First-principles data

compound, space group, theory, elastic stiffness coefficient c44 [GPa], νH, vL (polycrystal) [km s⁻¹], "speed of sound (shear waves, polycrystal) [km s⁻¹]", θD from the mean sound velocity [K], measured
wurtzite ZnTe, P63mc, PET-OMAD-S (machine-learned potential), 19.92, 0.292, 3.723, 2.016, 220.5, "ZnTe (F-43m): Poisson's ratio 0.3, longitudinal speed of sound 3.8 km/s (298 K), Debye temperature 223.2 K (0 K value from elastic constants)"